Computed values

According to harmonic transition-state theory on optB88-vdW//rev-vdW-DF2, the reaction SiH3CH3* → SiH2CH3* + H* on Co/Si-terminated CoSi(100) precovered with 8.5 Cl per nm² (1.17 nm² cell) (remark: the same calculation in rev-vdW-DF2 missed its lab check on clean surfaces' barriers; the surface itself rearranges; the layer rearranges into a higher form than its reference, and a lower one may exist) has a log10 of the reverse rate constant in s⁻¹ at 300 °C, per site at unit coverages of 9.2.
According to r2SCAN, P replacing O in rutile stannic oxide has a Bader charge on P for defect charge state q = +7 of 3.87 e.
At the rev-vdW-DF2 level, the reaction Ti(NH2)Cp2* → TiCp2(NH)* + H* on N/Ti-terminated TiN(100) (remark: this method missed its lab check) shows an Ea from the adsorbed reactant of 0.95 eV.
According to PBEsol ΔSCF on r2SCAN+rVV10 geometries, a C atom (in C5H2F6O2; bonded to 3 F and C; C-F 1.34 Å, C-C 1.52 Å) of reacted hexafluoroacetylacetone (enol) (inserted into a surface Si-Si bond) on F-terminated Si(100)-(2×1) (one F per dimer atom) (surface concentration Γ = 0.85 nm⁻²) (remark: not checked against measurements; other products may be lower) has a C 1s BE shift relative to the C site in gaseous H(hfac) with bonds to 3 F and C and heavy-atom neighbors at 1.32, 1.34, 1.35 and 1.54 Å of -1.00 eV.